Simulation summary

Within r2SCAN, Au$_4$CuZn$_7$ [P$\bar{1}$] is found to have an electrons per atom (filled shells, Cu 3d) of 9.8, a band centre from the Fermi level (filled shells, Cu 3d) of -3.20 eV, an electrons per atom (filled shells, Au 5d) of 9.8, a band centre from the Fermi level (filled shells, Au 5d) of -5.27 eV, an electrons per atom (filled shells, Zn 3d) of 10 and a band centre from the Fermi level (filled shells, Zn 3d) of -7.88 eV. CoF$_{12}$O$_4$S$_2$Sb$_2$ [P$\bar{1}$] was studied in r²SCAN+U+rVV10, where its Curie Weiss temperature equals -0.87 K. Within r²SCAN+rVV10, La6GeAs3P2 [C2/m] is found to have a volume of 29 Å³ per atom. Fe$_8$VZr$_3$ [R3m] was studied in r2SCAN, where its nearest neighbours (Fe–Fe) equals 2.45 Å, its nearest neighbours (Zr–Fe) equals 2.84 Å and its nearest neighbours (V–Fe) equals 2.87 Å.